compound	space group	case	functional	work function Φ [eV]
TiNb<sub>5</sub>C<sub>6</sub>(1 3 1)	No. 12	-	r2SCAN	3.61
ZrCu6Si2	P4/mmm	(102) surface	r2SCAN	4.31
Ta<sub>3</sub>Sn(2 2 1)	No. 223	-	r²SCAN+rVV10	4.13
Hf<sub>2</sub>Ti<sub>3</sub>Ga<sub>4</sub>(1 0 -1)	No. 14	-	r2SCAN	4.43